{"formula": "CaRhN", "sg": "P42/mmc", "xc": "HSE06 hybrid DFT", "DOS within ~0.4 eV of E_F [states/eV per atom]": 0.283}